{"compound": "In-Ga-Zn oxide (amorphous, 2:1:1 metal atomic ratio)", "system": "O atom (bonded to 1 In and 2 Ga at 1.86 to 2.13 Å), sample 5, generated by quenching, no defect introduced", "method": "HSE06 on r2SCAN geometries", "remark": "such values missed their lab check; a learned potential made the glass", "quadrupole coupling C_Q of ¹⁷O [MHz]": 5.07}
{"compound": "gas-phase dissociation n-C3F7I⁺ → n-C3F7 + I⁺", "system": "parent molecule: heptafluoro-1-iodopropane", "method": "ωB97M-V//ωB97X-D3(BJ)", "remark": "not checked against measurements", "dissociation energy at 0 K [eV]": 2.43}
{"compound": "interfacial diffusion of C along the Ti-terminated Rh(111)–TiN(111) coincidence boundary", "system": "16:13 heterointerface supercell, azimuthal angle 13.9°, misfit strain of -0.4% and -0.4% accommodated in TiN", "method": "PBEsol", "remark": "the same calculation in r2SCAN missed its lab check; an idealized interface; metastable, as the host can rebuild around the defect", "energy of the substitutional C above the most stable state of C there [eV]": 2.00}
{"compound": "GaAs (F-43m) with Se replacing 3.7% of the As atoms (8.1×10²⁰ cm⁻³)", "system": "periodically repeated neutral dopants, lattice constants fixed at the undoped r2SCAN values, no SOC", "method": "TASK on r2SCAN geometries", "remark": "not checked against measurements; the Fermi level is uncertain; the sampled k-points may miss some valleys", "Fermi level above the conduction band edge [eV]": 0.760}
{"compound": "w-Al0.83Sc0.17N:Y with Y at 8.33% of cation sites", "system": "stress-free, single Al36Sc8Y4N48 special quasirandom structure, collective polarization reversal through the hexagonal-BN-like intermediate", "method": "PBEsol", "spontaneous polarization (half the charge switched along c) [μC/cm²]": 113.5}
{"compound": "BAs", "space_group": "F-43m, no. 216", "system": "Be substituting for B at the (111) coherent twin boundary, ortho-twin, in the -1 charge state", "method": "HSE06 on r2SCAN geometries (VASP)", "remark": "not checked against measurements; uncertain by about 0.005 eV from the potential step across the fault", "segregation energy (on the site nearest the fault plane, negative if bound, from the side of the polar fault on which the guest's energy is lower) [eV]": -0.014, "segregation energy (on the lowest site near the fault, negative if bound, from the side of the polar fault on which the guest's energy is lower) [eV]": -0.028}
{"compound": "cubic BN", "system": "substitutional silicon on the nitrogen site, defect charge +2, spin moment 3 μ_B, phonon-electron scattering not included", "method": "PBEsol (partly with r2SCAN force constants) + T-matrix and Boltzmann transport", "remark": "the same calculation in r2SCAN missed its lab check on dopants that give free carriers; the defect's scattering is probably a little low; leaves out scattering by the defect's spin or reorientation; from a small supercell, whose images affect the defect strongly", "lattice thermal conductivity at 300 K (1e17 defects/cm³) [W/(m K)]": 866, "lattice thermal conductivity at 300 K (1e18 defects/cm³) [W/(m K)]": 845, "lattice thermal conductivity at 300 K (1e19 defects/cm³) [W/(m K)]": 722, "lattice thermal conductivity at 300 K (1e20 defects/cm³) [W/(m K)]": 419, "lattice thermal conductivity at 300 K (1e21 defects/cm³) [W/(m K)]": 171}
{"compound": "surface reaction CH3CH(C)NCHCNC(CH2)CH2_ads → CH3CH(C)NCHCNC(CH)CH2_ads + H_ads on single-crystal Ni(111)", "method": "RPBE//rev-vdW-DF2", "remark": "not checked against measurements", "reaction energy (each species adsorbed separately) [eV]": 0.59}
{"compound": "In-Ga-Zn oxide (amorphous, 5:1:6 metal atomic ratio)", "system": "O atom (bonded to 1 In and 3 Zn; 3.94 Å from the defect) at interstitial H (charge +1; as a hydroxyl; nearest metals Zn at 2.5 Å, In at 2.6 Å, In at 2.7 Å, In at 3.1 Å and Ga at 3.2 Å)", "method": "r²SCAN", "remark": "such values missed their lab check; a learned potential made the glass", "quadrupole coupling C_Q of ¹⁷O [MHz]": 2.23, "field-gradient asymmetry η": 0.26}
{"compound": "[In(SO3)(H2O)5]⁺ dissolved in water", "system": "pentagonal bipyramidal, singlet, ligand bound by 2 O; ligand, in any protonation state: sulfite", "method": "ωB97M-V/SMD//B3LYP-D4 with no outer waters", "intrinsic atomic orbital charge on In [e]": 1.53, "intrinsic atomic orbital charge on the SO3 ligand [e]": -1.30, "mean intrinsic atomic orbital charge per water ligand [e]": 0.15, "intrinsic atomic orbital charge on the most positive H [e]": 0.444}
{"compound": "gaseous Ni(O)H⁻", "system": "triplet, anion of: hydridooxonickel", "method": "r2SCAN-D4//ωB97X-D3(BJ)", "remark": "the singlet is spin-contaminated, so the true gap is probably about twice this", "electronic energy of the singlet relative to the triplet [eV]": 0.44}
{"compound": "gaseous GaH3(NMe3)", "system": "name: trihydrido(trimethylamine)gallium", "method": "r2SCAN-D4//ωB97X-D3(BJ)", "remark": "not checked against measurements", "vertical ionization energy [eV]": 9.40, "adiabatic ionization energy [eV]": 8.51}
{"compound": "clean monoclinic WO3(001)", "system": "ordered monolayer of the phosphonic acid C4H11O3P (R-PO(OH)2 → RPO3H* + H*, R = butyl, H* on a surface anion), 1.84 molecules/nm², 1 per cell", "method": "BEEF-vdW on rev-vdW-DF2 geometries", "remark": "this kind of calculation missed its lab check; such changes were mostly too negative; protons moved, so the layer isn't quite the equation's product", "change in work function on coating (the step in the vacuum level, with no band bending) [eV]": -1.18}
{"compound": "ZnS", "space_group": "F-43m, no. 216", "system": "embedded four-layer slab with hexagonal stacking on (111), for the pair of interfaces, repeat distance 50 Å", "method": "HSE06 on r2SCAN geometries", "remark": "not checked against measurements; a shift away from the gap comes only from the repetition", "calculated band gap narrowing [eV]": -0.006, "valence band edge relative to the perfect crystal's [eV]": 0.011, "conduction band edge relative to the perfect crystal's [eV]": 0.017}
{"compound": "SiCl4 adsorbed on hydroxylated monoclinic ZrO2(001), with 7.5 bridging OH per nm²", "system": "coverage 0.93 per nm², intact", "method": "HSE06-D3//r2SCAN+rVV10", "remark": "not checked against measurements", "adsorption energy (negative if bound) [eV]": -1.85}
{"compound": "tungsten atom replacing aluminum at the Σ3 [1-10](111) symmetric tilt grain boundary in RhAl of CsCl type", "system": "solute coverage of one atom per 0.61 nm²", "method": "PBEsol", "remark": "not checked against measurements; the fracture surfaces are metastable", "Rice-Wang change in the work of separation per solute atom (negative if embrittling) (solute at its most stable site on either fracture surface) [eV]": -1.36}
{"compound": "an O vacancy near the interface of amorphous Al2O3 on amorphous InGaZnO4", "system": "2.4 Å into the amorphous InGaZnO4 from interface 1, at a site bonded to 2 Ga + 1 Zn", "method": "TASK", "remark": "one site in one model; a metastable level in HSE06; the glass itself may hold the carrier; a nearby site is lower; a lower state of another sort isn't counted; not converged with the cell's size; a lower structure may be missing; the same calculation in HSE06 missed its lab check", "transition level above valence band of amorphous InGaZnO4 (+2/+1) [eV]": 2.25}
{"compound": "anatase TiO2", "system": "substitutional iron on the titanium site, charge -1, spin 5/2, about D2d symmetry, nucleus: Ti with 6 O at 1.87 to 1.99 Å, 3.75 Å from the atom with the most spin, mean of 4 alike", "method": "r2SCAN on HSE06 geometries", "net spin on the atom (in its Voronoi cell) [electrons]": 0.029}
{"compound": "GaAs", "system": "arsenic antisite on the gallium site, charge +2, atom: Ga with 4 As at 2.43 to 2.51 Å, 4.1 Å from the defect", "method": "r²SCAN", "Bader charge of Ga (ground state) [e]": 0.66, "change in the Bader charge of Ga (from the perfect crystal) [e]": -0.01}
{"compound": "out-of-plane pair of neighboring O_Se substitutions in unsupported monolayer 2H-WSe2", "method": "rev-vdW-DF2", "remark": "a lower bound, as the guest's own compounds aren't counted; not checked against measurements", "formation energy when neutral (W-rich, with O from O2 gas) [eV]": -5.34, "formation energy when neutral (Se-rich, with O from O2 gas) [eV]": -3.86}
{"compound": "Cu(111) (clean) vs. a-SiO2 (4.1 OH nm⁻²)", "system": "initial uptake of MoCl5 after the inhibitor butylphosphonic acid (100 Pa; a layer with a one-molecule gap in each cell wherever it stays), precursor partial pressure 10 Pa", "method": "transition-state theory on optB88-vdW//r2SCAN+rVV10 (no better than guessing on published processes)", "remark": "r2SCAN+rVV10 missed its lab check on sticking probabilities; first steps on ideal surfaces, not a film's selectivity; one patch of a glass that a learned potential made; the limits are for a further step that takes 1 s or no time; the slab has a lower form; this approach missed its lab check on selectivity; uptake on Cu(111) is rough", "lower limit of log10 of the uptake rate on Cu(111) over that on SiO2 (250 °C)": -9.8, "lower limit of log10 of the uptake rate on Cu(111) over that on SiO2 (400 °C)": -11.5, "lower limit of log10 of the uptake rate on Cu(111) over that on SiO2 (550 °C)": -12.5, "upper limit of log10 of the uptake rate on Cu(111) over that on SiO2 (250 °C)": -6.6, "upper limit of log10 of the uptake rate on Cu(111) over that on SiO2 (400 °C)": -6.1, "upper limit of log10 of the uptake rate on Cu(111) over that on SiO2 (550 °C)": -5.7}
{"compound": "surface reaction CH3NH2_ads → CH3NH_ads + H_ads on TiN(100), N/Ti termination", "method": "harmonic transition-state theory on r2SCAN+rVV10//rev-vdW-DF2", "remark": "the same calculation in rev-vdW-DF2 missed its lab check on barriers", "log10 of the forward rate constant in s⁻¹ (200 °C)": 3.1, "log10 of the forward rate constant in s⁻¹ (300 °C)": 4.8, "log10 of the forward rate constant in s⁻¹ (400 °C)": 6.0, "log10 of the backward rate constant in s⁻¹ (300 °C, per site at unit coverages)": 7.2, "log10 of the reaction probability per collision from the gas (300 °C)": -2.7}
{"compound": "ZrN", "space_group": "Fm-3m, no. 225", "system": "unsupported 0.65-nm-thick nanosheet with (110) faces, made, 4-atomic-layer-thick film", "method": "PBEsol + non-self-consistent spin-orbit coupling on rescaled r2SCAN geometries", "remark": "functionals differ widely on its moments", "density of states at the Fermi level [states/(eV atom)]": 0.362}
{"compound": "Cu", "space_group": "Fm-3m, no. 225", "system": "CTB on (111), in-plane biaxial strain of −2% (negative = compressive)", "method": "r²SCAN", "remark": "not checked against measurements", "fault energy [mJ/m²]": 21.2}
{"compound": "amorphous HfO2 with 6.7 OH per nm²", "system": "reaction O-H* + HfCp(NMe2)3 → O-Hf(C5H5)(NMe2)2* + HNMe2 (HfCp(NMe2)3 = (cyclopentadienyl)tris(dimethylamido)hafnium) at a full inhibitor layer of HCOOH (bound by HCOOH + OH* → CHO2* + H2O; 6.7 per nm²), less one molecule per cell,, 1.19 nm² cell, gas at 10 Pa", "method": "transition-state theory on rev-vdW-DF2//r2SCAN+rVV10", "remark": "not checked against measurements; a lower path may exist; a surface atom is drawn up, over an unknown barrier; from a constrained structure, not a true saddle; one patch of a glass that a learned potential made; other bonds change too; the top may be a constrained point on the way into the layer; with estimated vibrations", "log10 of the rate constant of the reaction from the adsorbed state in s⁻¹ (250 °C)": -11.8}
{"compound": "a-InGaZnO4 (cooling rate 270 K/ps)", "system": "O atom (bonded to 2 In and 1 Ga; 3.78 Å from the defect) at an O vacancy holding one H (charge +1; as H on metal; the missing O was bonded to 2 In and 1 Ga; nearest metals Ga at 1.9 Å, In at 2.1 Å, In at 2.5 Å, Ga at 3.5 Å and In at 3.5 Å)", "method": "r²SCAN", "remark": "such values missed their lab check; a learned potential made the glass; the sign means little, as η is near 1", "quadrupole coupling C_Q of ¹⁷O [MHz]": 4.58, "field-gradient asymmetry η": 0.95}
{"compound": "vapor-phase NiO(OH) splitting into neutral NiO and OH fragments", "method": "r2SCAN-D4//ωB97X-D3(BJ)", "remark": "not checked against measurements", "bond dissociation energy at 0 K [eV]": 3.54}
{"compound": "a-In-Zn-O (cation ratio In:Zn = 1:3)", "system": "Zn atom (neighbours O at 1.98, 2.00, 2.03 and 2.06 Å; nearest metal Zn at 2.81 Å; 2.42 Å from the defect) at interstitial H (charge +1; as a hydroxyl; nearest metals Zn at 2.4 Å, Zn at 2.4 Å, Zn at 2.4 Å, In at 2.5 Å and In at 2.7 Å)", "method": "HSE06 ΔSCF on r2SCAN geometries", "remark": "not checked against measurements; a learned potential made the glass; without the cell's charged background, about 0.2 eV higher per unit of positive charge", "core-level Zn 2p binding-energy shift (relative to its element's mean in the defect-free film) [eV]": 0.21}
{"compound": "aqueous complex formation ([Ni(H2O)6]^2+ + S2O3^2- = [Ni(S2O3)(H2O)5] + H2O)", "system": "ligand, in any protonation state: thiosulfate", "method": "ωB97M-V/C-PCM//B3LYP-D4 with no outer waters", "remark": "the same calculation in ωB97M-V/SMD missed its lab check", "log10 of the binding constant at 25 °C": 15.0}
{"compound": "SiO2/Si(110) interface", "system": "O atom (bonded to 2 Si at 1.58 to 1.80 Å with an angle of 132°; 0.0 Å from the defect's centre; 5.8 Å into the amorphous SiO2 from the interface) at an O dangling bond (backed by one Si) (charge -1; 5.8 Å into the amorphous SiO2 from the interface) in a stack", "method": "r2SCAN ΔSCF on HSE06 geometries", "remark": "atoms' shifts narrowly missed their lab check; one small model of the interface; atoms move off their sites", "core-level O 1s binding-energy shift (relative to the mean line inside the amorphous SiO2 without the defect) [eV]": -2.51}
{"compound": "Si2H3⁻ + H dissociation channel of isolated Si2H4⁻", "system": "parent molecule: disilene", "method": "ωB97M-V//ωB97X-D3(BJ)", "remark": "not checked against measurements", "dissociation energy at 0 K [eV]": 2.39}
{"compound": "In-Ga-Zn oxide (amorphous, 2:1:3 metal atomic ratio)", "system": "O atom (bonded to 4 Zn; 2.68 Å from the defect) at interstitial H (charge -1; as H on metal; nearest metals Ga at 1.7 Å, Zn at 2.0 Å, Zn at 2.4 Å, Zn at 2.8 Å and Zn at 3.2 Å)", "method": "r²SCAN", "remark": "not checked against measurements; a learned potential made the glass; usually not the lowest form at this charge; without the cell's charged background, about 0.2 eV higher per unit of positive charge; with the core hole its sign may differ", "initial-state O 1s binding-energy shift (relative to its element's mean in the defect-free film) [eV]": -0.23, "initial-state O 1s binding-energy shift (relative to the same atom without the defect) [eV]": -0.21}